Simulation summary

Pnma GeSe(001) on Pnma NdGaO3(100) | r2SCAN+rVV10 with HSE06 band edges (remark: 4f levels left out) | VBO (GeSe relative to NdGaO3) 2.77 eV | CBO (GeSe relative to NdGaO3) -1.57 eV
cubic copper tantalum selenide (110)/fluorite calcium fluoride (110) junction | r2SCAN+rVV10 with HSE06 band edges | VBO (Cu3TaSe4 relative to CaF2) 4.69 eV | CBO (Cu3TaSe4 relative to CaF2) -2.41 eV
rhombohedral GST124(0001)/silicon carbide (110) (F-43m) junction | r2SCAN+rVV10 with HSE06 band edges | VBO (GeSb2Te4 relative to SiC) 1.38 eV | CBO (GeSb2Te4 relative to SiC) -0.618 eV
tetragonal Ga2AsP(100) [zincblende (110)]/rhombohedral aluminum fluoride (10-14) junction | r2SCAN+rVV10 with HSE06 band edges | VBO (Ga2AsP relative to AlF3) 7.02 eV | CBO (Ga2AsP relative to AlF3) -1.97 eV